r2SCAN+rVV10 predicts that HfTiTe4 [P2/m, No. 10] has a DOS within ~0.2 eV of EF of 0.321 states/eV per atom.
PBEsol+SOC predicts that VPt2S6 [P-3m1, No. 164] has a DOS within ~0.2 eV of EF of 0.270 states/eV per atom, a largest on-site spin moment of 1.179 Bohr magnetons and a max. abs. orbital moment on a single atom of 0.021 Bohr magnetons.